Computed values

BaMo2P3O12 [Cc, no. 9] / a test of r2SCAN+U's magnetic order (no splitting calculated) / average altermagnetic splitting ⟨ΔE⟩ from HSE06: 0.000 eV
BaNd2CuO5 [P4/mbm] / a test of r2SCAN's magnetic order (no splitting calculated) / average altermagnetic splitting ⟨ΔE⟩ from HSE06: 0.000 eV
MnCoTeO6 [P-421m, no. 113] / a test of r2SCAN+U's magnetic order (no splitting calculated) / average altermagnetic splitting ⟨ΔE⟩ from HSE06: 0.000 eV
FeSbO3 [Ima2] / a study of an altermagnet's splitting in HSE06 (with r2SCAN's k-mesh correction) (remark: from a coarse k-mesh) / average altermagnetic splitting ⟨ΔE⟩ from HSE06: 0.057 eV
cobalt fluoride hydroxide (Co(OH)F) [Pmn21, no. 31] / a study of an altermagnet's splitting in HSE06 (with r2SCAN+rVV10's k-mesh correction) / average altermagnetic splitting ⟨ΔE⟩ from HSE06: 0.028 eV
CoMn2O6H [Pmn21, no. 31] / a test of r2SCAN+U's magnetic order (no splitting calculated) / average altermagnetic splitting ⟨ΔE⟩ from HSE06: 0.000 eV
beta-Fe2O5P [I41/amd, no. 141] / a study of an altermagnet's splitting in HSE06 (with r2SCAN's k-mesh correction) (remark: from a coarse k-mesh) / average altermagnetic splitting ⟨ΔE⟩ from HSE06: 0.297 eV
VClF2 [P42/mnm] / a test of r2SCAN's magnetic order (no splitting calculated) / average altermagnetic splitting ⟨ΔE⟩ from HSE06: 0.000 eV